Simulation summary

1. Si-N bond scission by aqueous HF in SiF3-NHSiH3 (a model cluster for Si3N4), 2 additional explicit water molecules, 1 M etchant, associative mechanism: ωB97M-V/SMD//B3LYP-D4 (remark: this method missed its lab check; no saddle was found, so a constrained structure stands in for it) Gibbs energy of the fourth transition state relative to the separated reactants (Si-N breaks, 25 °C) -5.8 kJ/mol